Formula & Theory & Result \\
\hline
P63mc CdS(10-10) on F-43m SiC(100) & r2SCAN+rVV10 & shortest nearest-neighbor distance across the interface 1.78 Å \\
P63/mmc MnSb(10-11) on P-421m BaTe3(100) & r2SCAN+rVV10 & shortest nearest-neighbor distance across the interface 2.59 Å; dipole potential step across the interface -1.50 eV \\
film of Mo$_{3}$Si(100) on SrS(100) & r2SCAN+rVV10 & shortest nearest-neighbor distance across the interface 2.48 Å; dipole potential step across the interface 1.83 eV \\
film of hexagonal C(0001) on tetragonal GeO$_{2}$(100) & r2SCAN+rVV10 & shortest nearest-neighbor distance across the interface 3.17 Å; dipole potential step across the interface -1.51 eV \\
film of Pt(111) on NaBiO$_{3}$(0001) & r2SCAN+rVV10 & shortest nearest-neighbor distance across the interface 2.04 Å; dipole potential step across the interface 1.98 eV \\
film of Fe(110) on MgS(100), coincidence cell 2 & r2SCAN+rVV10 & shortest nearest-neighbor distance across the interface 2.50 Å; dipole potential step across the interface 1.93 eV \\
film of NiSb(10-11) on NaCl(100), coincidence cell 2 & r2SCAN+rVV10 & shortest nearest-neighbor distance across the interface 2.35 Å; dipole potential step across the interface 1.30 eV \\
film of YCu$_{5}$(0001) on InF$_{3}$(0001) & r2SCAN+rVV10 & shortest nearest-neighbor distance across the interface 2.16 Å; dipole potential step across the interface -0.776 eV \\